DFT results

A Hf_Zr-O_i pair in monoclinic ZrO2 (charge +1, spin 1/2, about C1 symmetry, nucleus: Zr with 8 O at 2.10 to 2.30 Å, 2.19 Å from the atom with the most spin) was studied in r²SCAN on HSE06 geometries (remark: this charge is never the stable one; the isotropic part is numerically unsure by about 3 MHz; the isotropic part lacks core polarization; in a test radical the isotropic part was over 25% off the all-electron value), where its a_iso(⁹¹Zr) equals 8.44 MHz.

Sc on Hf's site next to interstitial H in HfZrO4 (Pc) (polar orthorhombic phase, Hf and Zr in alternate (001) planes, charge -1, spin 1/2, about C1 symmetry, nucleus: Zr with 7 O at 2.04 to 2.29 Å, 3.55 Å from the atom with the most spin) was studied in HSE06 (remark: hardly checked against measurements for such a metal; this charge is never the stable one; much of the isotropic part may be the PAW potential's error; the isotropic part is numerically unsure by about 3 MHz; the orbital term is left out, and may be large; the isotropic part lacks core polarization), where its a_iso(⁹¹Zr) equals -10.5 MHz.